DFT results

Within BEEF-vdW, rock-salt LaN [Fm-3m] is found to have an E_form of -1.29 eV/atom. In experiments on it, the formation enthalpy is -72 kcal/mol (298 K). BaCd2Sb2 [P-3m1] was studied in r²SCAN+rVV10, where its calculated density equals 6.26 g cm⁻³, its energy above the convex hull of competing phases equals -58 meV/atom and its E_coh equals 2.78 eV/atom. Ba2FeTcO6 [P63mc] was studied in DFT-r2SCAN, where its magnetization M equals 0.30 μB per atom. Within DFT-r2SCAN, TiZrLi₄O₆ [No. 12] is found to have an E_form of -2.90 eV/atom. LaRb₂SbSe₄ [No. 8] was studied in DFT-r2SCAN, where its cell volume per atom equals 33.0 Å³ per atom. Within DFT-PBE, ZrHf₂S₆ [No. 162] is found to have a magnetization M of 0.00 μB per atom. Within DFT-HSE06, Pb2(SeO4)F2 [C2/c] is found to have a calculated E_gap of 4.66 eV. Within DFT-r2SCAN, ReThSi₃ [No. 107] is found to have an E_form of -0.50 eV/atom. ReMoCl₇ [No. 14] was studied in r²SCAN+U+rVV10, where its calculated density equals 4.09 g cm⁻³ and its energy above the convex hull of competing phases equals 32 meV/atom. chromous orthosilicate [No. 70] (no spin) was studied in r²SCAN+U, where its E_form equals -1.75 eV/atom. Within DFT-PBE, MnVB [No. 63] is found to have a calculated E_gap of 0.00 eV. Within DFT-r2SCAN, FeV2O4 [Fd-3m] is found to have an E_form of -2.31 eV/atom.